{"formula": "free-standing ZrO2 slab (parent phase: tetragonal P42/nmc, orientation: (001), cation layers: 12)", "case": "clean slab, indexed to a 3.6 × 3.6 × 5.2 Å bulk cell", "xc": "r2SCAN+rVV10", "remark": "this method missed its lab check", "percentage change from bulk in the separation of cation layers 1 and 2 (labelled from the surface inwards, mean of upper and lower faces) [%]": 1.7, "percentage change from bulk in the separation of cation layers 2 and 3 (labelled from the surface inwards, mean of upper and lower faces) [%]": 0.9, "percentage change from bulk in the separation of cation layers 3 and 4 (labelled from the surface inwards, mean of upper and lower faces) [%]": 0.4, "percentage change from bulk in the separation of cation layers 4 and 5 (labelled from the surface inwards, mean of upper and lower faces) [%]": 0.3, "percentage change from bulk in the separation of cation layers 5 and 6 (labelled from the surface inwards, mean of upper and lower faces) [%]": 0.2, "percentage change from bulk in the separation of cation layers 6 and 7 (labelled from the surface inwards, mean of upper and lower faces) [%]": 0.2}
{"formula": "freestanding HfO2 membrane with (011) faces and 8 cation layers, derived from the polar oIII polymorph (Pca2_1)", "case": "peroxide-type oxygen adsorption on both sides, 3 O per side per 37 Å² cell, polar c-axis", "xc": "r2SCAN+rVV10", "remark": "not checked against measurements", "Δd_1,2/d_bulk (cation layers counted from the positive-polarization face) [%]": -8.3, "Δd_2,3/d_bulk (cation layers counted from the positive-polarization face) [%]": 5.3, "Δd_3,4/d_bulk (cation layers counted from the positive-polarization face) [%]": -0.8, "Δd_4,5/d_bulk (cation layers counted from the positive-polarization face) [%]": 2.1, "Δd_5,6/d_bulk (cation layers counted from the positive-polarization face) [%]": -0.9, "Δd_6,7/d_bulk (cation layers counted from the positive-polarization face) [%]": 8.7}
{"formula": "freestanding Hf0.5Zr0.5O2 membrane with (001) faces and 6 cation layers, derived from the polar oIII polymorph (Pca2_1)", "case": "1 × (H⁺ attached to the negative side, Cl⁻ to the positive side) per 26 Å² cell, Hf and Zr occupying alternate planes, polar along c", "xc": "r2SCAN+rVV10", "remark": "not checked against measurements", "Δd_1,2/d_bulk (cation layers counted from the positive-polarization face) [%]": -6.6, "Δd_2,3/d_bulk (cation layers counted from the positive-polarization face) [%]": -1.2, "Δd_3,4/d_bulk (cation layers counted from the positive-polarization face) [%]": -0.8, "Δd_4,5/d_bulk (cation layers counted from the positive-polarization face) [%]": 0.3, "Δd_5,6/d_bulk (cation layers counted from the positive-polarization face) [%]": -1.3}